Relaxed structures from a DFT study of these cases:
- the sublimation Al2(C17H32N3)2(OMe)2(Me)2(s) → Al2(C17H32N3)2(OMe)2(Me)2(g) (C17H32N3 has SMILES CCN(CC)C(=NC1CCCCC1)[N-]C1CCCCC1); molecular crystal
- the sublimation 1/2 Al2(C17H32N3)2(OMe)2(Me)2(s) → AlC19H38N3O(g) (C17H32N3 has SMILES CCN(CC)C(=NC1CCCCC1)[N-]C1CCCCC1); molecular crystal
- gaseous Al2(C17H32N3)2(OMe)2(Me)2 in the saturated vapor over solid Al2(C17H32N3)2(OMe)2(Me)2 (C17H32N3 has SMILES CCN(CC)C(=NC1CCCCC1)[N-]C1CCCCC1); molecular crystal
- gaseous AlC19H38N3O in the saturated vapor over solid Al2(C17H32N3)2(OMe)2(Me)2 (C17H32N3 has SMILES CCN(CC)C(=NC1CCCCC1)[N-]C1CCCCC1); molecular crystal
- gaseous Al2(C17H32N3)2(OMe)2(Me)2 (C17H32N3 has SMILES CCN(CC)C(=NC1CCCCC1)[N-]C1CCCCC1)
- gaseous AlC19H38N3O, the monomer of Al2(C17H32N3)2(OMe)2(Me)2 (C17H32N3 has SMILES CCN(CC)C(=NC1CCCCC1)[N-]C1CCCCC1)

They can include metastable forms, forms that only their symmetry keeps from distorting, and reference structures, such as a clean host or a free molecule. Many lattices were held, and may come from another functional.

The crystal (AlC19H38N3O), relaxed in rev-vdW-DF2 with the lattice free:
{"group": "C2/c", "cell": {"a": 27.363, "b": 12.631, "c": 11.929, "beta": 91.61}, "sites": [["Al", "8f", 0.2045, 0.275, 0.0603], ["C", "8f", 0.0056, 0.1707, 0.4051], ["C", "8f", 0.0453, 0.1281, 0.0698], ["C", "8f", 0.0528, 0.216, 0.8817], ["C", "8f", 0.0571, 0.1162, 0.81], ["C", "8f", 0.0573, 0.4712, 0.6523], ["C", "8f", 0.0821, 0.3721, 0.6065], ["C", "8f", 0.0901, 0.4317, 0.1387], ["C", "8f", 0.0953, 0.3874, 0.4836], ["C", "8f", 0.1045, 0.4156, 0.0159], ["C", "8f", 0.1205, 0.2264, 0.0178], ["C", "8f", 0.1283, 0.4841, 0.47], ["C", "8f", 0.1537, 0.0461, 0.0367], ["C", "8f", 0.1583, 0.1337, 0.6297], ["C", "8f", 0.162, 0.0139, 0.6471], ["C", "8f", 0.1858, 0.1115, 0.4312], ["C", "8f", 0.1903, 0.0081, 0.9501], ["C", "8f", 0.1938, 0.172, 0.5415], ["C", "8f", 0.2138, 0.3602, 0.1992], ["C", "8f", 0.2185, 0.3619, 0.8324], ["H", "8f", 0.0033, 0.252, 0.3718], ["H", "8f", 0.0146, 0.2441, 0.8827], ["H", "8f", 0.022, 0.4837, 0.6064], ["H", "8f", 0.0233, 0.1204, 0.3426], ["H", "8f", 0.0297, 0.1718, 0.4806], ["H", "8f", 0.0335, 0.0522, 0.8399], ["H", "8f", 0.0419, 0.0467, 0.0348], ["H", "8f", 0.0465, 0.1324, 0.7219], ["H", "8f", 0.0486, 0.4604, 0.7415], ["H", "8f", 0.0583, 0.3022, 0.6156], ["H", "8f", 0.0613, 0.3987, 0.4324], ["H", "8f", 0.0674, 0.1212, 0.1482], ["H", "8f", 0.07, 0.4028, 0.9662], ["H", "8f", 0.0719, 0.3593, 0.1689], ["H", "8f", 0.0744, 0.28, 0.8449], ["H", "8f", 0.0951, 0.088, 0.8125], ["H", "8f", 0.1132, 0.3159, 0.4506], ["H", "8f", 0.1158, 0.3558, 0.657], ["H", "8f", 0.1168, 0.0251, 0.0029], ["H", "8f", 0.1205, 0.1539, 0.6014], ["H", "8f", 0.1238, 0.4416, 0.1906], ["H", "8f", 0.1355, 0.0142, 0.2085], ["H", "8f", 0.1368, 0.4959, 0.3811], ["H", "8f", 0.1489, 0.1302, 0.3953], ["H", "8f", 0.1637, 0.471, 0.5155], ["H", "8f", 0.1649, 0.1758, 0.71], ["H", "8f", 0.1794, 0.3436, 0.8176], ["H", "8f", 0.1843, 0.0521, 0.871], ["H", "8f", 0.1882, 0.3371, 0.265], ["H", "8f", 0.1898, 0.2582, 0.5278], ["H", "8f", 0.1987, 0.0066, 0.1819], ["H", "8f", 0.2073, 0.4451, 0.1818], ["H", "8f", 0.212, 0.138, 0.3686], ["H", "8f", 0.2224, 0.4485, 0.8412], ["H", "8f", 0.2277, 0.0276, 0.9806], ["H", "8f", 0.2318, 0.159, 0.5728], ["H", "8f", 0.2392, 0.3358, 0.7593], ["H", "8f", 0.2489, 0.1459, 0.7639], ["N", "8f", 0.0716, 0.1994, 0.9964], ["N", "8f", 0.1372, 0.325, 0.0038], ["N", "8f", 0.1561, 0.1603, 0.0544], ["O", "8f", 0.2366, 0.3091, 0.9306]]}

A free molecule (2 Al, 38 C, 76 H, 6 N and 2 O atoms), relaxed in rev-vdW-DF2:
124
pbc="F F F"
H -0.616 -1.264 -2.905
H -2.019 -0.334 -2.291
H -0.595 0.522 -2.973
H 0.616 1.264 2.905
H 2.019 0.334 2.291
H 0.595 -0.522 2.973
H -2.467 -5.353 4.193
H -1.357 -4.63 5.374
H -0.9 -4.696 3.65
H -4.896 -4.375 4.025
H -5.795 -4.626 2.516
H -5.539 -2.972 3.135
H 2.467 5.353 -4.193
H 1.357 4.63 -5.374
H 0.9 4.696 -3.65
H 4.896 4.375 -4.025
H 5.795 4.626 -2.516
H 5.539 2.972 -3.135
H -3.191 -3.011 4.862
H -1.61 -2.388 4.349
H -3.365 -4.897 2.083
H -4.021 -3.516 1.186
H 3.191 3.011 -4.862
H 1.61 2.388 -4.349
H 3.365 4.897 -2.083
H 4.021 3.516 -1.186
H 0.122 -4.283 -2.664
H 0.126 -6.027 -2.341
H -4.594 2.811 3.66
H -5.166 2.577 5.322
H -0.122 4.283 2.664
H -0.126 6.027 2.341
H 4.594 -2.811 -3.66
H 5.166 -2.576 -5.322
H -2.025 -5.834 -1.1
H -2.21 -5.178 -2.734
H 1.608 -4.783 -0.724
H 0.275 -5.598 0.112
H -6.203 0.91 3.744
H -5.221 0.105 4.979
H -3.096 1.33 5.899
H -2.672 2.918 5.243
H 2.025 5.834 1.1
H 2.21 5.178 2.734
H -1.608 4.783 0.724
H -0.275 5.598 -0.112
H 6.203 -0.91 -3.744
H 5.221 -0.105 -4.979
H 3.096 -1.33 -5.899
H 2.672 -2.918 -5.243
H -1.94 -2.853 -1.869
H -3.261 -3.664 -1.016
H 0.544 -3.258 0.971
H 0.375 -2.62 -0.671
H -4.743 -0.858 2.71
H -4.317 0.752 2.105
H -1.235 1.091 4.278
H -2.174 1.913 3.016
H 1.94 2.853 1.869
H 3.261 3.664 1.016
H -0.544 3.258 -0.971
H -0.375 2.62 0.671
H 4.743 0.858 -2.71
H 4.317 -0.752 -2.105
H 1.235 -1.091 -4.278
H 2.174 -1.913 -3.016
H -1.736 -4.18 0.878
H -2.899 -0.723 4.375
H 1.736 4.18 -0.878
H 2.899 0.723 -4.375
H -2.875 1.934 0.734
H -3.715 0.663 -0.163
H -2.466 1.637 -0.961
H 2.875 -1.934 -0.734
H 3.715 -0.663 0.163
H 2.466 -1.637 0.961
N -2.817 -2.95 2.768
N 2.817 2.951 -2.768
N -1.88 -2.088 0.712
N -2.023 -0.695 2.44
N 1.88 2.088 -0.712
N 2.023 0.695 -2.44
O -0.342 -0.305 -1.075
O 0.342 0.305 1.075
C -0.92 -0.345 -2.375
C 0.92 0.345 2.375
C -1.739 -4.542 4.346
C -5.076 -3.963 3.021
C 1.739 4.542 -4.346
C 5.076 3.963 -3.021
C -2.364 -3.161 4.141
C -3.79 -3.88 2.197
C 2.364 3.161 -4.141
C 3.79 3.88 -2.197
C -0.188 -5.052 -1.93
C -4.564 2.116 4.521
C 0.188 5.052 1.93
C 4.564 -2.116 -4.521
C -1.711 -5.007 -1.765
C 0.512 -4.78 -0.596
C -5.167 0.773 4.098
C -3.112 1.942 4.977
C 1.711 5.007 1.765
C -0.512 4.78 0.596
C 5.167 -0.773 -4.098
C 3.112 -1.942 -4.977
C -2.167 -3.673 -1.166
C 0.061 -3.441 -0.006
C -4.318 0.116 3.006
C -2.259 1.258 3.905
C 2.167 3.673 1.166
C -0.061 3.441 0.006
C 4.318 -0.116 -3.006
C 2.259 -1.258 -3.905
C -1.464 -3.378 0.165
C -2.863 -0.082 3.47
C 1.464 3.378 -0.165
C 2.863 0.082 -3.47
C -2.726 1.135 -0.014
C 2.726 -1.135 0.014
C -2.253 -1.941 2.001
C 2.253 1.941 -2.001
Al -1.368 -0.203 0.564
Al 1.368 0.203 -0.564

A free molecule (2 Al, 38 C, 76 H, 6 N and 2 O atoms), relaxed in rev-vdW-DF2:
124
pbc="F F F"
H -1.985 -0.707 -2.34
H -0.643 0.262 -3.035
H -0.519 -1.521 -2.972
H 0.644 0.665 2.987
H 2.11 0.016 2.187
H 0.802 -1.093 2.706
H -0.792 -3.647 4.22
H -1.345 -2.99 5.787
H -0.976 -1.888 4.433
H -5.488 -3.76 3.723
H -6.029 -4.419 2.164
H -5.773 -2.665 2.345
H 0.692 4.675 -3.391
H 2.209 5.426 -3.951
H 1.068 4.757 -5.135
H 4.704 4.48 -3.982
H 5.668 4.641 -2.501
H 5.403 3.029 -3.22
H -3.246 -3.969 4.532
H -3.488 -2.236 4.77
H -3.618 -4.878 2.371
H -3.893 -3.686 1.081
H 2.975 3.169 -4.831
H 1.442 2.453 -4.298
H 3.253 4.844 -1.947
H 3.968 3.42 -1.171
H 0.471 -4.634 -2.204
H 0.437 -6.35 -1.759
H -4.524 2.952 3.261
H -4.938 3.009 4.985
H -0.157 3.854 2.823
H -0.134 5.618 2.643
H 4.593 -2.692 -4.097
H 5.13 -2.294 -5.739
H -1.836 -6.082 -0.775
H -1.841 -5.542 -2.462
H 1.74 -4.982 -0.088
H 0.326 -5.749 0.658
H -6.103 1.102 3.824
H -4.998 0.518 5.08
H -2.812 1.852 5.567
H -2.463 3.309 4.622
H 2.029 5.494 1.412
H 2.184 4.703 2.989
H -1.617 4.528 0.918
H -0.268 5.394 0.164
H 6.162 -0.757 -4.03
H 5.143 0.137 -5.172
H 3.025 -1.044 -6.165
H 2.645 -2.695 -5.651
H -1.646 -3.161 -1.733
H -3.065 -3.91 -0.989
H 0.499 -3.356 1.377
H 0.504 -2.833 -0.317
H -4.736 -0.832 2.996
H -4.392 0.633 2.058
H -1.113 1.346 3.829
H -2.184 1.954 2.553
H 1.883 2.462 1.932
H 3.232 3.314 1.165
H -0.555 3.136 -0.889
H -0.407 2.364 0.697
H 4.686 0.876 -2.815
H 4.3 -0.791 -2.357
H 1.189 -0.996 -4.5
H 2.169 -1.905 -3.332
H -1.762 -4.297 1.105
H -2.711 -0.425 4.387
H 1.737 4.022 -0.692
H 2.82 0.854 -4.464
H -2.902 1.733 0.528
H -3.651 0.383 -0.327
H -2.424 1.375 -1.136
H 2.917 -2.084 -0.994
H 3.791 -0.839 -0.093
H 2.605 -1.866 0.733
N -3.013 -2.897 2.789
N 2.705 2.937 -2.735
N -1.876 -2.218 0.777
N -2.042 -0.705 2.394
N 1.861 1.921 -0.708
N 1.977 0.646 -2.525
O -0.301 -0.55 -1.143
O 0.41 0.058 1.006
C -0.891 -0.63 -2.437
C 1.018 -0.097 2.284
C -1.406 -2.865 4.695
C -5.389 -3.655 2.632
C 1.501 4.604 -4.135
C 4.934 4.004 -3.017
C -2.858 -2.979 4.241
C -3.944 -3.839 2.166
C 2.179 3.234 -4.065
C 3.687 3.844 -2.146
C 0.083 -5.351 -1.455
C -4.409 2.414 4.221
C 0.17 4.675 2.157
C 4.534 -1.922 -4.889
C -1.449 -5.302 -1.459
C 0.637 -4.98 -0.076
C -5.036 1.023 4.095
C -2.92 2.306 4.563
C 1.694 4.62 2.005
C -0.52 4.523 0.799
C 5.118 -0.611 -4.354
C 3.071 -1.739 -5.303
C -1.961 -3.931 -1.007
C 0.123 -3.609 0.369
C -4.292 0.175 3.058
C -2.171 1.451 3.537
C 2.136 3.332 1.302
C -0.079 3.233 0.102
C 4.274 -0.075 -3.195
C 2.223 -1.172 -4.16
C -1.412 -3.544 0.372
C -2.794 0.056 3.388
C 1.447 3.164 -0.057
C 2.808 0.136 -3.618
C -2.689 0.908 -0.173
C 2.802 -1.32 -0.204
C -2.332 -1.961 2.03
C 2.191 1.868 -2.014
Al -1.321 -0.381 0.497
Al 1.4 0.016 -0.662

A free molecule (1 Al, 19 C, 38 H, 3 N and 1 O atoms), relaxed in rev-vdW-DF2:
62
pbc="F F F"
H 4.057 2.547 -0.191
H 4.136 0.953 -0.988
H 3.142 1.167 0.484
H -0.084 -3.526 2.504
H 0.978 -2.697 3.659
H 1.45 -2.811 1.941
H -2.578 -2.659 2.245
H -3.424 -3.024 0.729
H -3.254 -1.331 1.267
H -0.941 -1.205 3.063
H 0.613 -0.516 2.552
H -0.963 -3.2 0.371
H -1.667 -1.902 -0.611
H 2.45 -2.122 -4.587
H 2.549 -3.879 -4.38
H -2.323 4.685 1.797
H -2.986 4.446 3.423
H 0.374 -3.894 -3.173
H 0.175 -3.125 -4.755
H 3.941 -2.666 -2.666
H 2.653 -3.613 -1.907
H -4.024 2.867 1.757
H -3.152 1.992 3.027
H -1.003 3.093 4.072
H -0.477 4.671 3.468
H 0.313 -0.858 -3.705
H -0.978 -1.803 -2.947
H 2.773 -1.341 -0.872
H 2.579 -0.578 -2.459
H -2.604 1.032 0.777
H -2.068 2.625 0.211
H 0.924 2.804 2.509
H 0.053 3.68 1.237
H 0.549 -2.385 -1.062
H -0.829 1.052 2.522
H -0.541 3.773 -1.857
H -1.505 2.345 -2.297
H -0.103 2.819 -3.279
O 2.376 2.023 -1.276
N -0.535 -1.202 0.974
N 0.289 -0.292 -1.105
N 0.126 1.095 0.628
C 3.462 1.655 -0.46
C 0.599 -2.672 2.626
C -2.748 -2.307 1.217
C -0.094 -1.335 2.363
C -1.445 -2.206 0.422
C 2.177 -2.953 -3.911
C -2.368 3.973 2.642
C 0.652 -3.003 -3.768
C 2.847 -2.735 -2.552
C -3.017 2.67 2.162
C -0.949 3.722 3.163
C 0.117 -1.747 -3.076
C 2.312 -1.474 -1.866
C -2.147 1.982 1.106
C -0.084 3.018 2.114
C 0.783 -1.521 -1.713
C -0.729 1.713 1.639
C -0.478 2.742 -2.244
C -0.055 -0.174 0.19
Al 0.701 1.614 -1.156

A free molecule (1 Al, 19 C, 38 H, 3 N and 1 O atoms), relaxed in rev-vdW-DF2:
62
pbc="F F F"
H 4.118 -0.673 2.163
H 4.181 0.34 0.696
H 3.001 -1.002 0.806
H -3.062 -1.227 -2.884
H -3.57 0.466 -3.04
H -3.567 -0.316 -1.438
H -0.227 -3.441 -3.081
H 0.704 -1.923 -3.139
H -0.979 -1.967 -3.722
H -1.082 0.356 -3.154
H -1.633 1.254 -1.725
H -1.747 -2.523 -1.351
H -0.055 -2.457 -0.815
H 4.145 2.812 -1.972
H 3.763 3.626 -3.5
H -2.695 -1.613 4.515
H -3.532 -3.15 4.229
H 1.521 4.268 -2.638
H 2.773 4.838 -1.524
H 3.43 1.134 -3.668
H 1.916 2.013 -3.934
H -4.332 -1.351 2.657
H -3.589 -2.698 1.78
H -1.601 -4 2.914
H -1.05 -3.482 4.514
H 2.38 2.88 -0.023
H 0.862 3.766 -0.28
H 1.543 0.073 -2.401
H 2.783 0.684 -1.289
H -2.768 -0.513 0.875
H -2.205 -0.035 2.489
H 0.498 -2.659 2.699
H -0.25 -1.311 3.577
H 0.203 2.15 -2.036
H -1.202 -2.456 0.911
H -1.056 2.235 2.776
H 0.517 2.919 3.238
H -0.074 1.459 4.039
O 2.577 0.695 1.974
N -0.842 -0.599 -1.265
N 0.369 1.174 -0.153
N -0.029 -0.682 1.008
C 3.495 -0.193 1.384
C -3.029 -0.242 -2.396
C -0.292 -2.35 -2.953
C -1.599 0.255 -2.18
C -0.77 -2.036 -1.535
C 3.318 3.063 -2.662
C -2.817 -2.437 3.786
C 2.293 3.929 -1.922
C 2.678 1.767 -3.169
C -3.374 -1.865 2.478
C -1.461 -3.112 3.56
C 1.625 3.15 -0.786
C 2.017 0.994 -2.023
C -2.372 -0.906 1.828
C -0.465 -2.157 2.895
C 0.974 1.858 -1.294
C -1.018 -1.593 1.583
C -0.024 1.973 3.064
C -0.19 -0.055 -0.184
Al 0.88 0.893 1.7
